Computed values

According to all-electron r2SCAN ΔSCF on r2SCAN+rVV10 geometries, a C atom (bonded to 2 H, O and C) of gaseous 2,2,2-trifluoroethanol (CF3CH2OH) (molecule in isolation) has a C 1s BE shift from C with 4 bonded H neighbors in CH4 vapor of 2.67 eV.